Calculated properties

formula	space group	case	method	remark	result
wurtzite AlN	No. 186	Sb at the N position, charge +1, spin 1/2, about C3v symmetry, nucleus: Al with 4 N at 1.87 to 2.12 Å, 1 Sb at 2.55 Å and 3 Al at 2.61 Å, 2.55 Å from the atom with the most spin	PBEsol on HSE06 geometries	-	quadrupole coupling constant CQ(²⁷Al) 12.3 MHz; atomic spin population (Voronoi partitioning) 0.080 electrons
(110) face of GaP with no preadsorbed species	-	etch step *Ga + *PH2 + HF(g) → *Ga-F + PH3(g) (HF turning PH2 into PH3; once the site has reacted with 2 HF), 1.25 nm² supercell	RPBE//r2SCAN+rVV10	not checked against measurements	ΔE_ads prior to reaction (< 0 when bound) -0.31 eV; ΔE (separated reactants → separated products) 0.10 eV; rxn energy (sep. reactants → sep. products, best site found) -0.24 eV; energy of the adsorbed products relative to the separated reactants -0.19 eV
amorphous indium zinc oxide with an atomic In:Zn ratio of 2:1	-	In atom (neighbours O at 2.04, 2.09, 2.15 and 2.38 Å; H at 1.80 Å; nearest metal In at 3.29 Å; 1.68 Å from the defect) at an O vacancy holding one H (charge +1; as H on metal; the missing O was bonded to 3 In; nearest metals In at 1.7 Å, In at 2.0 Å, In at 3.3 Å, Zn at 3.5 Å and In at 3.6 Å)	LAK ΔSCF on r2SCAN geometries	not checked against measurements; a learned potential made the glass; includes a lasting rearrangement of the glass; without the cell's charged background, about 0.2 eV higher per unit of positive charge	ΔBE(In 3d) relative to the In mean in the defect-free film -0.16 eV
saddle point for H migration into the Si/Ti-terminated (210) surface of TiSi	-	axes b < c < a, 1.0 H atoms/nm², between its most stable site on the surface and that up to 2.15 Å deep	rev-vdW-DF2	-	maximum displacement of the host atoms 0.20 angstrom; elastic strain energy stored in the host lattice 0.16 eV
c-Si	-	Au–Li defect pair (Au_Si–Li_i), charge -1, spin 1/2, about C1 symmetry, nucleus: Si with 4 Si at 2.35 to 2.37 Å, 5.88 Å from the atom with the most spin	DD-PBE0 on HSE06 geometries	-	atomic spin population (Voronoi partitioning) 0.031 electrons
diffusion of the pair of substitutional S and a vacancy on Si sites in bulk tetragonal MoSi2	-	-	r2SCAN+rVV10	the same calculation in r2SCAN missed its lab check	migration energy 1.17 eV
aqueous cleavage of the Si-Si bond of Si(OH)3-SiH2PH2 (a cluster model of phosphorus-doped silicon) by HF	-	explicit solvation by 3 further H2O, 1 mol dm⁻³ etchant, by an associative mechanism	PBE0-D3(BJ)/SMD//B3LYP-D4	this method missed its lab check	relative free energy of the product complex (PC) at 25 °C, with the sum of the isolated reactants set to zero -91.4 kJ mol⁻¹
bare m-ZrO2(001) + 8.4 HBr(ads)/nm² in a rearranged geometry	-	surface unit cell of 1.07 nm²	HSE06//r2SCAN+rVV10	a rebuilt layer, which a real surface needn't reach	shift of the vacuum level from the unmodified surface, relative to the potential deep in the slab 0.49 eV
gaseous Pt(CO)3(PMe3)	-	name: tricarbonyl(trimethylphosphine)platinum	binary-encounter-Bethe (BEB) theory on G0W0 levels//ωB97X-D3(BJ)	not checked against measurements	total electron ionization (EI) cross-section maximum 29.4 Å²; electron energy at which the ionization cross section peaks 77 eV
the reaction CH3CCHC* → CH2CCHC* + H* on Al-terminated Ni2Al3(10-11)	-	-	harmonic transition-state theory on r2SCAN+rVV10//rev-vdW-DF2	the same calculation in rev-vdW-DF2 missed its lab check on barriers	200 °C forward rate constant, log10(k/s⁻¹) 1.7; 300 °C forward rate constant, log10(k/s⁻¹) 3.5; 400 °C forward rate constant, log10(k/s⁻¹) 4.8; log10 of the reverse rate constant in s⁻¹ at 300 °C, per site at unit coverages 4.5
reaction TaCp(CO)3* → TaCp(CO)2* + CO* on N-terminated ε-TaN(10-11)	-	-	harmonic transition-state theory on rev-vdW-DF2	this method missed its lab check on barriers; the saddle has no imaginary mode on a rigid slab; an earlier saddle may be higher	200 °C forward rate constant, log10(k/s⁻¹) 10.4; 300 °C forward rate constant, log10(k/s⁻¹) 10.9; 400 °C forward rate constant, log10(k/s⁻¹) 11.3
Ge(100)-(2×1) slab with one OH at the same end of every dimer in a row and one H at the opposite end	-	surface O atom (bonded to Ge, and to In of the adsorbate; level with the adsorbate-free surface's top heavy atom) beside the adsorbed product of the step O-H* + InMe3 → O-InMe2* + CH4, adsorbed at a surface density of 0.78 × 10¹⁴ per cm²	r2SCAN on r2SCAN+rVV10 geometries	the product may have lower forms	ground-state Bader charge of O -1.24 e; O Bader charge (core-hole state, incl. hole charge) -0.77 e
zinc-blende CdTe	F-43m	interstitial Ti	r2SCAN+rVV10 with HSE06 band edges	a lower state may be missing; a further charge may be stable	lowest value of q among the stable charge states 0.00 e
Cu on Ga's site near the interface of amorphous Al2O3 on amorphous InGa3Zn2O8	-	0.4 Å into the amorphous InGa3Zn2O8 from interface 1, at a site bonded to 4 O	hybrid DFT (HSE06)	one site in one model	net spin magnetic moment in charge state 0 0.00 Bohr magnetons; nearest-neighbour distance of the Cu atom (Cu–O), q = 0 1.801 angstrom; net atomic charge on the Cu atom from IAO population analysis, charge state 0 1.45 e
Ta2N	No. 162	bound B–vacancy pair, with the vacancy on the N site,, energetically most favorable N site, B adjacent to 6 Ta	r2SCAN+rVV10 on rescaled r2SCAN geometries	not checked against measurements; the lowest interstitial has a host atom off its site, which may take a high barrier to reach; in the undisturbed crystal it would dissolve less, bind to vacancies more strongly and perhaps move faster	binding energy Eb between the vacancy and the B interstitial (zero-point vibrations omitted, positive if binding is favourable) 2.20 eV; energy released when the vacancy captures an interstitial B atom (positive if exothermic, with r²SCAN zero-point correction) 2.20 eV
Br-doped HfS2 (P3̅m1), 2.08% Br_S, 6.2×10²⁰ cm⁻³	-	layered bulk, neutral dopants in a periodic supercell, undoped r2SCAN+rVV10 lattice parameters, without SOC	TASK on r2SCAN+rVV10 geometries	not checked against measurements	rigid-band EF − E_CBM of the pure host at equal electron concentration 0.112 eV; density of states at the Fermi energy for a rigid-band model of the pristine host with equal electron density 9.5e+21 per eV per cm³